Calculated properties

HSE06-D3(BJ)//r2SCAN+rVV10 predicts that a neutral Ge atom on Ga's site in clean (110) surface of GaAs (1.35 nm² cell) (remark: r2SCAN+rVV10 missed its lab check; its electronic state is in doubt) has an E_seg (layer 6 → layer 2), negative if favorable of -0.33 eV and a layer-6-to-layer-4 segregation energy, negative values favour segregation of -0.10 eV.

RPBE//r2SCAN+rVV10 gives a neutral B atom on Al's site in hydrogen-terminated AlN(000-1) surface (H on three top atoms in four, 1.00 nm² cell) (remark: r2SCAN+rVV10 missed its lab check) an E_seg (layer 6 → layer 2), negative if favorable of -0.86 eV and a layer-6-to-layer-4 segregation energy, negative values favour segregation of -0.06 eV.

rev-vdW-DF2//r2SCAN+rVV10 predicts that a neutral As atom on N's site in hydrogen-terminated GaN(0001) surface (H on three top atoms in four, 1.05 nm² cell) (remark: r2SCAN+rVV10 missed its lab check) has an E_seg (layer 6 → layer 2), negative if favorable of -1.54 eV.

rev-vdW-DF2//r2SCAN+rVV10 predicts that a neutral P atom on N's site in clean (0001) face of AlN in the (2×2) aluminum-adatom phase (1.00 nm² cell) (remark: r2SCAN+rVV10 missed its lab check) has a segregation energy from the sixth atomic layer to the second atomic layer (negative if favourable) of -2.01 eV.

RPBE//r2SCAN+rVV10 predicts that a neutral N atom on Ge's site in Cl-terminated Ge(110) (1.36 nm² cell) (remark: r2SCAN+rVV10 missed its lab check; includes the strain of a crowded layer) has an E_seg (layer 6 → layer 2), negative if favorable of -0.64 eV, an energy change on moving the atom from the sixth layer to the third layer of -0.20 eV, a layer-6-to-layer-4 segregation energy, negative values favour segregation of -0.10 eV and a sixth-to-top-layer segregation energy, site Cl evolved as ½ Cl2 (negative = favourable) of -1.43 eV.